AgZn2InS4 (space group I-4), (110) surface
functional: r²SCAN+rVV10
E_surf: 0.95 J/m²

Pd7Nb (space group No. 65), (100) surface plane
functional: DFT-r2SCAN
E_surf: 1.77 J/m²

Co4MnS8 (space group C2/m)
functional: DFT-r2SCAN
largest atom-resolved magnetic moment: 3.46 μ_B
μ_0M_s: 0.19 T
abs((N_↑ − N_↓)/(N_↑ + N_↓)) at E_F: 26 %
energy change from FM to the most stable non-FM ordering: 17 meV per magnetic atom

angelellite (Fe4O11As2), (1-11) surface plane
functional: r²SCAN+U
E_surf: 0.73 J/m²

PbNa4O4 (space group No. 2)
functional: Boltzmann equation in r²SCAN
wave-like tunneling fraction of the lattice thermal conductivity at 300 K from the Boltzmann transport equation with r2SCAN: 16.01 %
r2SCAN anisotropy ratio (max/min) of the lattice thermal conductivity κ_L at 300 K: 1.27
κ_lat along the lowest-conductivity axis (T = 300 K, r²SCAN): 2.19 W/m·K
mean relative phonon linewidth at 300 K (r2SCAN): 3.5 %
isotropic average of the lattice thermal conductivity tensor at 300 K (Boltzmann transport, r2SCAN meta-GGA): 2.43 W/m·K

BiSbTe3 (space group R3m)
functional: r²SCAN+rVV10
modulus of rigidity (G): 19 GPa
E-modulus: 47 GPa

Ba2O (space group No. 129)
functional: DFT-r2SCAN
formation enthalpy: -1.81 eV per atom

Na2ZnGe (space group Cmcm)
functional: DFT-r2SCAN
density ρ: 3.35 g/cc
ΔE vs. competing phases: -44 meV/atom
cohesive energy: 2.08 eV per atom
N(E_F): 0.06 per eV per atom

LaGeS3 (space group No. 14)
functional: r²SCANh
calculated band gap: 2.93 eV

Na2W2O7 (space group P-1)
functional: DD-RSH-CAM with spin-orbit coupling
calculated DD-RSH-CAM minimum direct gap minus fundamental gap: 0.04 eV

Al2Ca3P4 (space group No. 15)
functional: GW (G₀W₀@r²SCAN)
calculated band gap: 2.35 eV

NiCu2SiO5 (space group No. 12), temperature: 300, grain: 1
functional: Boltzmann equation in r²SCAN+U
remark: without scattering by spins
average lattice thermal conductivity at 300 K from the Boltzmann transport equation with r2SCAN+U: 6.92 W/m·K
lattice thermal conductivity along the least conductive direction at 300 K (BTE, r2SCAN+U): 4.31 W/m·K
lattice thermal conductivity anisotropy κ_max/κ_min at 300 K (r2SCAN+U, BTE): 2.49
κ_l,avg (grain size 1 nm, 300 K, BTE/r2SCAN+U): 0.927 W/m·K